Calculated properties

r²SCAN+rVV10 predicts that Al substituting for Cd in Cu2CdGeSe4 (Pc) (1 in 4) (remark: doubtful: it includes the strain energy of another functional's geometry) has a ΔE_sub of 0.12 eV.
HSE06 hybrid DFT gives a (100)-oriented Nb2S surface (C2/m) (20.4 Å thick film) (remark: doubtful: it includes the strain energy of another functional's geometry) a surface energy of 1.08 J m⁻².
r2SCAN meta-GGA gives Ga substituting for Al in CdAlAsSe (R3m) (1 in 7) a lattice constant a of 4.119 Å, a lattice parameter c of 20.76 Å, an average nearest-neighbor distance at the 4-coordinate dopant site of 2.481 Å and an atomic volume change ΔΩ/Ω_0 of 0.073 %.
r²SCAN+D3(BJ) predicts that Ti4Cu2O (Fd-3m) has a ΔE_f of -1.00 eV per atom.
DFT (PBEsol) predicts that Sc5RuAu4 (P4/mmm) has a DOS near E_F (about ±0.2 eV) of 0.668 states/eV per atom.
AM05 gives the neutral point defect V(Te) (site 2 of 2) in Pb8S3SeTe4 (R-3m) (cell size N_atoms = 32) a total spin moment per cell of 0.000 μ_B and a largest on-site spin moment of 0.000 μ_B.
DFT (PBEsol) predicts that a (101)-oriented Fe5Al4Si surface (P4/mmm) (11.0 Å thick film) has a ⟨d_NN⟩ of 2.411 Å, a vertical distance between the film's topmost and bottommost nuclei of 10.52 Å and a smallest interatomic separation of 2.344 Å.
r2SCAN meta-GGA gives Ba4Sr2Ca3 (C2/m) a DOS near E_F (about ±0.2 eV) of 1.507 states/eV per atom.
DFT (PBEsol) gives a (11-20)-cut slab of Cs4KH5 (thickness ≈ 9 Å, indices referred to the ordered cell, Tl substituted for the outermost Cs) an ionization energy of 3.97 eV.
r²SCAN0 gives the point defect Zn(Hg) in AgHg2InS4 (I-42m) (sublattice concentration 1/8) a calculated largest energy gap near the Fermi level of 1.821 eV and a calculated ε(lowest unoccupied) − ε(highest occupied) of 1.821 eV.
r2SCAN meta-GGA gives SrScCuSSe2 (Cmcm) a V/N of 21.7 Å3/atom.
LDA+U predicts that FrCsMn2Br6 (P-6m2) (remark: not the ground state) has an electron effective mass of 1.20 m₀.
r2SCAN meta-GGA gives the point defect H(O) in silver metaborate (AgBO2) (I-42d) (sublattice concentration 1/16) a calculated largest energy gap near the Fermi level of 1.787 eV and a calculated ε(lowest unoccupied) − ε(highest occupied) of 0.000 eV.
HSE12s predicts that Hg substituting for Au in AuIn2 (Fm-3m) (1 in 8) has a DOS near E_F (about ±0.4 eV) of 0.290 states/eV per atom.
WC predicts that Si substituting for Al in AuAl (I4/mcm) (1 in 16) (remark: doubtful: it includes the strain energy of another functional's geometry) has a ΔE_sub of 0.51 eV.
r²SCAN+SOC gives a (110)-oriented MgTa4Rh5 surface (P4/mmm) (8.2 Å thick film) (remark: doubtful: it includes the strain energy of another functional's geometry) a surface energy of 2.44 J m⁻².
BEEF-vdW gives Mn2RhAuSb2 (P-4m2) a net magnetic moment μ of 1.37 μB/atom.
DFT-LDA gives AuAlS2 (C2/m) a V/N of 18.6 Å3/atom.
PET-MAD-S 1.6 (machine-learned potential) gives InPd4Bi2Sb (Imm2) a V/N of 21.5 Å3/atom.
DFT (PBEsol) predicts that the (010) surface of Sc6SiSe3S2 (C2/m) (5.6 Å film) has an E_vac − E_F of 3.02 eV.
r²SCAN-L predicts that the neutral point defect H(i) in CrZrCN (R3m) (28-atom supercell, referenced to the pure elements) (remark: not the ground state; doubtful: it includes the strain energy of another functional's geometry) has an E_form of 0.86 eV.
r2SCAN meta-GGA gives CdHgZn2Te4 (Amm2) a calculated largest energy gap near the Fermi level of 0.754 eV and a calculated ε(lowest unoccupied) − ε(highest occupied) of 0.754 eV.
DFT (PBEsol) predicts that a (100)-oriented Be3ZnO4 surface (I-42m) (6.0 Å thick film) has a surface energy of 3.14 J m⁻².
DFT (PBEsol) gives the (001) surface of La3Ni2Si3 (Cmcm) (7.6 Å film) a surface energy of 1.40 J m⁻².